Compound, System, Method, Remark, Initial-state Ga 1s core-level binding energy shift relative to the Ga average in the defect-free film [eV], "ΔE_B(Ga 1s, initial state) with respect to the same site in the defect-free cell [eV]"
amorphous In-Ga oxide (In:Ga = 1:5), "Ga atom (bonded to 5 O; to 4 O without the defect; 3.23 Å from the defect) at an O vacancy (charge +2; the missing O was bonded to 2 In and 2 Ga; nearest metals Ga at 1.7 Å, Ga at 2.2 Å, In at 2.5 Å, In at 2.9 Å and Ga at 3.1 Å)", DFT (r2SCAN), "not checked against measurements; a learned potential made the glass; includes a lasting rearrangement of the glass; without the cell's charged background, about 0.2 eV higher per unit of positive charge; with the core hole its sign may differ", 0.25, -0.01
a-In–Ga–Zn–O with cation ratio In:Ga:Zn = 5:1:6, "Ga atom (bonded to 4 O; 3.55 Å from the defect) at interstitial H (charge +1; as a hydroxyl; nearest metals In at 2.4 Å, Zn at 2.5 Å, In at 2.6 Å, In at 2.7 Å and In at 3.0 Å)", DFT (r2SCAN), "not checked against measurements; a learned potential made the glass; without the cell's charged background, about 0.2 eV higher per unit of positive charge; with the core hole its sign may differ", 0.36, 0.06
a-In–Ga–Zn–O with cation ratio In:Ga:Zn = 1:1:2, "Ga atom (bonded to 4 O; 3.85 Å from the defect) at an O vacancy with one H 4.3 Å away (charge -1; as H on metal; the missing O was bonded to 2 In and 2 Zn; the metals nearest to the vacant site are In at 1.7 Å, Zn at 1.9 Å, Zn at 2.0 Å, Zn at 2.6 Å and Zn at 3.3 Å)", DFT (r2SCAN), "not checked against measurements; a learned potential made the glass; it may ionize in a larger cell; metals trap two of the electrons, and in HSE06 such forms are almost never as stable as charge +1; includes a lasting rearrangement of the glass; without the cell's charged background, about 0.2 eV higher per unit of positive charge; with the core hole its sign may differ", -0.25, 0.20
a-In–Ga–Zn–O with cation ratio In:Ga:Zn = 2:1:2, "Ga atom (bonded to 4 O; 3.86 Å from the defect) at interstitial H (charge +1; as a hydroxyl; nearest metals Zn at 2.5 Å, Zn at 2.5 Å, Ga at 2.5 Å, In at 2.7 Å and In at 3.2 Å)", DFT (r2SCAN), "not checked against measurements; a learned potential made the glass; without the cell's charged background, about 0.2 eV higher per unit of positive charge; with the core hole its sign may differ", 0.01, 0.10
amorphous oxide of In and Ga in the atomic ratio 3:1, "Ga atom (bonded to 4 O; 2.26 Å from the defect) at an O vacancy (charge +2; the missing O was bonded to 2 In and 1 Ga; nearest metals Ga at 2.3 Å, In at 2.5 Å, In at 2.5 Å, Ga at 2.6 Å and In at 2.9 Å)", DFT (r2SCAN), "not checked against measurements; a learned potential made the glass; without the cell's charged background, about 0.2 eV higher per unit of positive charge; with the core hole its sign may differ", 0.23, -0.09
amorphous oxide of In and Ga in the atomic ratio 1:1, "Ga atom (bonded to 4 O; to 5 O without the defect; 2.56 Å from the defect) at interstitial H (charge -1; as a hydroxyl; nearest metals Ga at 2.4 Å, In at 2.5 Å, In at 2.6 Å, Ga at 2.6 Å and Ga at 2.8 Å)", DFT (r2SCAN), "not checked against measurements; a learned potential made the glass; it may ionize in a larger cell; metals trap two of the electrons, and in HSE06 such forms are almost never as stable as charge +1; includes a lasting rearrangement of the glass; without the cell's charged background, about 0.2 eV higher per unit of positive charge; with the core hole its sign may differ", -0.15, 0.08
amorphous In-Ga-Zn oxide (In:Ga:Zn = 2:3:1), "Ga atom (bonded to 4 O; 2.31 Å from the defect) at an O vacancy with one H 5.5 Å away (charge +1; as H on metal; the missing O was bonded to 1 In and 2 Ga; the metals nearest to the vacant site are Ga at 1.8 Å, Ga at 2.1 Å, In at 2.3 Å, Ga at 2.8 Å and Ga at 3.3 Å)", DFT (r2SCAN), "not checked against measurements; a learned potential made the glass; without the cell's charged background, about 0.2 eV higher per unit of positive charge; with the core hole its sign may differ", 0.33, 0.03
amorphous Ga-Zn oxide (Ga:Zn = 2:1), "Ga atom (bonded to 4 O; 3.41 Å from the defect) at an O vacancy holding one H (charge +1; as H on metal; the missing O was bonded to 2 Ga and 1 Zn; nearest metals Ga at 1.8 Å, Zn at 2.1 Å, Ga at 2.7 Å, Ga at 3.6 Å and Ga at 3.6 Å)", DFT (r2SCAN), "not checked against measurements; a learned potential made the glass; without the cell's charged background, about 0.2 eV higher per unit of positive charge; with the core hole its sign may differ", 0.56, 0.18
amorphous oxide of In and Ga in the atomic ratio 2:1, "Ga atom (bonded to 4 O; to 5 O without the defect; 3.38 Å from the defect) at an O vacancy (charge 0; the missing O was bonded to 1 In and 2 Ga; nearest metals In at 1.5 Å, Ga at 1.9 Å, In at 3.2 Å, Ga at 3.2 Å and Ga at 3.4 Å)", DFT (r2SCAN), not checked against measurements; a learned potential made the glass; includes a lasting rearrangement of the glass; with the core hole its sign may differ, -0.13, 0.24
a-In–Ga–Zn–O with cation ratio In:Ga:Zn = 3:2:1, "Ga atom (neighbours O at 1.86, 1.87 and 1.88 Å; H at 1.57 Å; nearest metal Zn at 3.15 Å; 1.57 Å from the defect) at an O vacancy with one H 3.5 Å away (charge -1; as H on metal; the missing O was bonded to 1 Ga and 3 Zn; the metals nearest to the vacant site are Zn at 1.5 Å, Ga at 1.7 Å, Zn at 2.0 Å, In at 3.3 Å and Ga at 3.5 Å)", DFT (r2SCAN), "not checked against measurements; a learned potential made the glass; metals trap two of the electrons, and in HSE06 such forms are almost never as stable as charge +1; without the cell's charged background, about 0.2 eV higher per unit of positive charge; with the core hole its sign may differ", -0.04, 0.01
amorphous Ga₂O₃, "Ga atom (bonded to 4 O; 3.85 Å from the defect) at an O vacancy holding one H (charge +1; as H on metal; the missing O was bonded to 3 Ga; nearest metals Ga at 1.9 Å, Ga at 1.9 Å, Ga at 2.2 Å, Ga at 3.2 Å and Ga at 3.4 Å)", DFT (r2SCAN), "not checked against measurements; a learned potential made the glass; without the cell's charged background, about 0.2 eV higher per unit of positive charge; with the core hole its sign may differ", -0.20, -0.03
amorphous oxide of In and Ga in the atomic ratio 1:2, "Ga atom (with a share of the trapped electrons; neighbours O at 1.87, 1.92 and 1.95 Å; nearest metal Ga at 2.49 Å; 3.81 Å from the defect) at interstitial H (charge -1; as a hydroxyl; nearest metals Ga at 2.4 Å, In at 2.6 Å, Ga at 2.7 Å, Ga at 2.8 Å and Ga at 3.1 Å)", DFT (r2SCAN), "not checked against measurements; a learned potential made the glass; metals trap two of the electrons, and in HSE06 such forms are almost never as stable as charge +1; includes a lasting rearrangement of the glass; without the cell's charged background, about 0.2 eV higher per unit of positive charge; with the core hole its sign may differ", -0.01, -0.20